Calculated properties

When C20H18Cl4N8Pd2 in P-1, #2 is calculated with r2SCAN+rVV10, the electron density-of-states effective mass is 10 m_0, the effective density of states for electrons at T = 300 K is 8e+20 cm^-3, the spacing of the two lowest CBs is 0.00 eV, the hole effective mass is 14 m_0, the effective hole mass for density of states calculations is 10 m_0 and the N_V (300 K) is 8.1e+20 cm^-3. We ran r2SCAN+rVV10 on Fr3RbS2 in P-4m2 and found that its electron density-of-states effective mass is 0.30 m_0, its effective density of states for electrons at T = 300 K is 4.2e+18 cm^-3, its spacing of the two lowest CBs is 0.98 eV, its hole effective mass is 2.3 m_0, its effective hole mass for density of states calculations is 2.2 m_0 and its N_V (300 K) is 8.2e+19 cm^-3. When Cr2Ca3Si4O14 in C2/c, #15 is calculated with r2SCAN+U, the electron density-of-states effective mass is 12 m_0, the effective density of states for electrons at T = 300 K is 1e+21 cm^-3, the ΔE to next CB (same spin) is 0.00 eV, the E_CBM(opposite spin) − E_CBM is 0.03 eV, the hole effective mass is 6.0 m_0 and the effective hole mass for density of states calculations is 6.4 m_0. We ran r²SCAN on SrNa2AsH in P4/mmm, #123 and found that its electron density-of-states effective mass is 0.76 m_0, its effective density of states for electrons at T = 300 K is 1.7e+19 cm^-3, its spacing of the two lowest CBs is 0.00 eV, its hole effective mass is 0.47 m_0, its effective hole mass for density of states calculations is 1.2 m_0 and its N_V (300 K) is 3.3e+19 cm^-3. When LiSbBr6 in C2/m, #12 is calculated with r2SCAN+rVV10, the electron density-of-states effective mass is 0.39 m_0, the effective density of states for electrons at T = 300 K is 6.1e+18 cm^-3, the spacing of the two lowest CBs is 4.78 eV, the hole effective mass is 3.9 m_0, the effective hole mass for density of states calculations is 6.4 m_0 and the N_V (300 K) is 4e+20 cm^-3. We ran r²SCAN on Ga2(HPO3)3 in P63/m and found that its electron density-of-states effective mass is 0.85 m_0, its effective density of states for electrons at T = 300 K is 2e+19 cm^-3, its spacing of the two lowest CBs is 0.37 eV, its hole effective mass is 7.5 m_0, its effective hole mass for density of states calculations is 16 m_0 and its N_V (300 K) is 1.7e+21 cm^-3. When Ca4Ce3NpN8 in R-3m is calculated with r²SCAN, the electron density-of-states effective mass is 13 m_0, the effective density of states for electrons at T = 300 K is 1.2e+21 cm^-3, the ΔE to next CB (same spin) is 0.01 eV, the hole effective mass is 21 m_0, the effective hole mass for density of states calculations is 11 m_0 and the N_V (300 K) is 9.4e+20 cm^-3. We ran r²SCAN on Na4Ge2S5 in P-1, #2 and found that its electron density-of-states effective mass is 1.2 m_0, its effective density of states for electrons at T = 300 K is 3.3e+19 cm^-3, its spacing of the two lowest CBs is 0.53 eV, its hole effective mass is 2.7 m_0, its effective hole mass for density of states calculations is 5.0 m_0 and its N_V (300 K) is 2.8e+20 cm^-3.